We ran r²SCAN on lithium cuprate (Immm) (at 600 K) and found that its lattice thermal conductivity within one 100 nm grain (a) is 13 W/(m K), its lattice thermal conductivity within one 100 nm grain (b) is 5.2 W/(m K) and its lattice thermal conductivity within one 100 nm grain (c) is 5.9 W/(m K).